transition-state theory on r2SCAN+rVV10 gives the reaction Mo(cht)(CO)3 → Mo(cht)(CO)2* + CO* (and then CO leaves to the gas; Mo(cht)(CO)3 = tricarbonyl(cycloheptatriene)molybdenum) at a full inhibitor layer of pyridine (bound by pyridine → C5H4N* + ½ H2; 4.5 per nm²), less one molecule per cell, on TiN(100) (clean surface) (1.78 nm² cell, gas at 10 Pa) (remark: not checked against measurements; a spectator ligand has slipped on or left its metal; an unconfirmed saddle; its electronic state is in doubt; with estimated vibrations) an Arrhenius E_a of the reaction from the adsorbed state at 250 °C of 1.69 eV, a log10 of the attempt frequency for reaction from the adsorbed state in s⁻¹ at 250 °C of 10.8 and a common logarithm of the forward reaction rate coefficient (per second, from the adsorbed state) at 250 °C of -5.4. transition-state theory on r2SCAN+rVV10 gives the reaction O-H* + SiH3(nBu) → O-SiH2(nBu)* + H2 (SiH3(nBu) = butylsilane) on amorphous HfO2 with 6.7×10¹⁴ OH/cm² (1.19 nm² cell, gas at 10 Pa) (remark: this method missed its lab check on sticking probabilities; a lower path may exist; one patch of a glass that a learned potential made) an Arrhenius E_a of the reaction from the adsorbed state at 250 °C of 1.01 eV, a log10 of the attempt frequency for reaction from the adsorbed state in s⁻¹ at 250 °C of 10.9, a common logarithm of the forward reaction rate coefficient (per second, from the adsorbed state) at 250 °C of 1.2, a log10(k_−1/s⁻¹) for the reverse step at 250 °C of -6.2 and a log10 of the probability of reaction per gas-surface collision at 250 °C of -8.9.